DFT results

1. H-passivated Si(001)-2×1, band of the scissor of SiH2 bonded to two Si (2 modes per cell) at the reacting site before the step H* + H* → H2(g) (with both atoms from the first of two neighbouring top atoms that aren't dimerised (SiH-H and SiH-H); each site atom also has an outer H), 2.4 nm² cell: rev-vdW-DF2 intensity-weighted mean harmonic frequency 881 1/cm
2. hydroxylated α-Al2O3(0001), with 15.3 bridging OH per nm², band of the twist of SiH2 bonded to Cl and O (mixed with the bend of OH bonded to two Al; one mode per cell) at the reacting site after the step O-H* + SiH2Cl2 → O-SiH2Cl* + HCl, 1.4 nm² cell: rev-vdW-DF2 (remark: such values missed their lab check in r2SCAN+rVV10; the product may have lower forms) wave number (harmonic) 805 1/cm
3. amorphous SiO$_2$ surface model (OH coverage = 4.1 nm⁻²), band of the antisymmetric Si-O stretch of O bonded to two Si (one mode per cell) at the reacting site after the step O-H* + SiMe3Cl → O-SiMe3* + HCl, 1.5 nm² cell: rev-vdW-DF2 (remark: such values missed their lab check in r2SCAN+rVV10; one small patch, and a learned potential made the glass; the product may have lower forms) wave number (harmonic) 1096 1/cm
4. AlN(10-10), with one NH2 on each top Al and one H on each top N, band of the N-H stretch of weakly hydrogen-bonded NH bonded to three Al (2 modes per cell) at the reacting site before the step N-H* + SiMe3(NMe2) → N-SiMe3* + HNMe2, 0.9 nm² cell: rev-vdW-DF2 intensity-weighted mean harmonic frequency 3175 1/cm